First-principles data

amorphous HfO2 with 6.7 OH/nm², reaction C2H5S* + H2O → EtSH + OH* at a full inhibitor layer of ethanethiol (bound by EtSH + OH* → C2H5S* + H2O; 3.3 per nm²), 1.19 nm² cell, gas at 10 Pa by transition-state theory on optB88-vdW//r2SCAN+rVV10 (remark: r2SCAN+rVV10 missed its lab check on layers' densities and losses; one patch of a glass that a learned potential made; the reference surface relaxed to a lower form) → E_A (Arrhenius) for volatile product desorption at 250 °C 0.64 eV, log10[k_des(product) (s⁻¹)] at 250 °C 11.0
a-Si3N4 surface bearing 4.3 NH2 groups and 4.3 NH groups per nm², reaction N-H* + Rh(acac)3 → N-Rh(acac)2* + Hacac (Rh(acac)3 = tris(acetylacetonato)rhodium), 2.33 nm² cell, gas at 10 Pa by transition-state theory on ωB97M-V//r2SCAN+rVV10 (remark: not checked against measurements; its edge-sharing tetrahedra may be unusually reactive; one patch of a glass that a learned potential made; the slab has a lower form) → E_A (Arrhenius) for volatile product desorption at 250 °C 1.32 eV, log10[k_des(product) (s⁻¹)] at 250 °C 6.6
clean (111) facet of Pt, reaction C2H3O2* → CH3* + CO2 at a full inhibitor layer of acetic acid (bound by AcOH → C2H3O2* + ½ H2; 7.2 per nm²), 1.67 nm² cell by transition-state theory on r2SCAN+rVV10 (remark: this method missed its lab check on layers' densities and losses) → E_A (Arrhenius) for volatile product desorption at 250 °C 0.17 eV, log10 of the pre-exponential factor for product desorption in s⁻¹ at 250 °C 14.1, log10[k_des(product) (s⁻¹)] at 250 °C 12.4
amorphous MoO3 with 4.1 OH per nm² (a model of molybdenum's native oxide), carrying the product of O-H* + Ru(acac)2(CO)2 → O-Ru(acac)(CO)2* + Hacac, reaction Ru(acac)(CO)2* + H2 → RuH(CO)2* + Hacac, 1.46 nm² cell, gas at 10 Pa by transition-state theory on rev-vdW-DF2//r2SCAN+rVV10 (remark: not checked against measurements; one patch of a glass that a learned potential made; the precursor's own reaction is doubtful) → E_A (Arrhenius) for volatile product desorption at 250 °C 1.03 eV, log10[k_des(product) (s⁻¹)] at 250 °C 8.0
Ru(0001) surface covered by disordered RuO2 with 3.8 OH/nm² (Ru native-oxide model), reaction [C4H9S]* + MoCl5 → Cl* + [C4H9S]MoCl4 at a full inhibitor layer of butanethiol (bound by BuSH + OH* → C4H9S* + H2O; 3.8 per nm²), 1.57 nm² cell, gas at 10 Pa by transition-state theory on optB88-vdW//r2SCAN+rVV10 (remark: not checked against measurements; its electronic state is in doubt; one patch of a glass that a learned potential made; with estimated vibrations) → E_A (Arrhenius) for volatile product desorption at 400 °C 1.91 eV, log10[k_des(product) (s⁻¹)] at 400 °C 6.5
wurtzite CoO(0001) with 5.7 bridging OH per nm² (a model of cobalt's native oxide), carrying the product of Mo(CO)6 → Mo(CO)5* + CO, reaction Mo(CO)5* + H2 → Mo(CO)4(H2)* + CO, 1.40 nm² cell, gas at 10 Pa by transition-state theory on r2SCAN+rVV10 (remark: not checked against measurements) → E_A (Arrhenius) for volatile product desorption at 250 °C 0.70 eV, log10 of the pre-exponential factor for product desorption in s⁻¹ at 250 °C 16.1, log10[k_des(product) (s⁻¹)] at 250 °C 9.4
clean (110) facet of Mo, reaction C5H9O* + H2 → C5H10O + H* at a full inhibitor layer of pivalic acid (bound by tBuCOOH → C5H9O* + O* + ½ H2; 2.6 per nm²), 1.54 nm² cell, gas at 10 Pa by transition-state theory on rev-vdW-DF2//r2SCAN+rVV10 (remark: r2SCAN+rVV10 missed its lab check on layers' densities and losses) → E_A (Arrhenius) for volatile product desorption at 250 °C 2.12 eV, log10[k_des(product) (s⁻¹)] at 250 °C -1.3
hydroxylated hexagonal La2O3(0001), with 10.0 OH per nm², reaction O-H* + Ru(EtCp)2 → O-Ru(EtCp)* + EtCpH (Ru(EtCp)2 = bis(ethylcyclopentadienyl)ruthenium), 1.20 nm² cell, gas at 10 Pa by transition-state theory on optB88-vdW//r2SCAN+rVV10 (remark: not checked against measurements; the slab has a lower form; the surface has many forms, and lower ones may exist) → E_A (Arrhenius) for volatile product desorption at 250 °C 0.70 eV, log10[k_des(product) (s⁻¹)] at 250 °C 12.3